| compound | space group | system | theory | remark | result |
|---|---|---|---|---|---|
| GdAuZn2Ga | I-4m2 | - | DFT (PBEsol) | - | V/N 18.4 Å³ per atom |
| Pd3Cu2AuIn6 | R-3 | - | MACE-MPA-0 (machine-learned potential) | - | heat of formation -0.25 eV/atom |
| monoclinic TiK₂F₄Cl₂ | No. 12 | - | DFT (r2SCAN) | - | V/N 19.2 Å³ per atom |
| BeZnSnSiAs4 | I-4 | - | DFT (r2SCAN) | - | V/N 22.0 Å³ per atom |
| orthorhombic Sc₂HfTe₄ (scandium hafnium telluride) | No. 65 | - | SevenNet-0 (machine-learned potential) | without LO-TO splitting | maximum zone-center phonon frequency (no LO-TO splitting) 202 cm-1 |
| rhombohedral SiSbSe₃ | No. 148 | - | rVV10 | - | V/N 27.2 Å³ per atom |
| hexagonal RbCsSc₂Se₄ (rubidium cesium scandium selenide) | No. 187 | - | DFT (PBEsol) | - | lowest Γ-point phonon frequency excluding acoustic modes (imaginary reported as negative) 41.82 cm-1; average high-frequency dielectric constant 6.841; direction-averaged n(0) 2.616; optical birefringence (extraordinary minus ordinary) -0.377 |
| rhombohedral GaScCO | No. 166 | - | DFT (PBEsol) | - | bulk modulus K 176 GPa |
| trigonal NbWTiO₉ (niobium tungsten titanium oxide) | No. 156 | - | DFT (r2SCAN) | doubtful | net spin moment 0.25 μB per atom |
| Au8Mn3Cu | C2/m | - | DFT (r2SCAN) | - | heat of formation -0.22 eV/atom |
| Hf2GaSb3 | P-4m2 | at 3 GPa | HISS | - | theoretical band gap 0.00 eV |
| tetragonal BaCu₂Sb₂ (barium copper antimonide) | No. 129 | - | DFT (PBEsol) | without LO-TO splitting | maximum zone-center phonon frequency (no LO-TO splitting) 179 cm-1 |
| rhombohedral Y₂Sc₃In₂N₇ (yttrium scandium indium nitride) | No. 160 | (0001) biaxial strain, ε = -3% | hybrid DFT (HSE06) | - | V/N 12.0 Å³ per atom |
| MgZn4SSe4 | I-4m2 | +2% uniaxial strain along [001] | SevenNet-l3i5 (machine-learned potential) | - | lowest Γ-point phonon frequency excluding acoustic modes (imaginary reported as negative) 43.68 cm-1 |
| orthorhombic Mg-Pd compound MgPd₅ | No. 65 | (001) biaxial strain, ε = -1.2% | r²SCAN+SOC | - | V/N 14.9 Å³ per atom |
| rhombohedral CdGe₂As₂ | No. 166 | - | rVV10 | - | theoretical band gap 0.00 eV |